Calculated properties

Task: estimate the DFT (r2SCAN) result for SrMg₅Bi₄ [P-3m1].
Answer: bulk modulus 39 GPa

Task: estimate the DFT (PBEsol) result for Sr₂Ga₂Al₂TeS₇ [Cm].
Answer: bulk modulus 36 GPa

Task: estimate the DFT (PBEsol) result for Cs₂SiClBr₅ [I4mm].
Answer: bulk modulus 11 GPa

Task: estimate the PET-OMAD-S (machine-learned potential) result for Lu2B3C [Imm2].
Answer: bulk modulus 144 GPa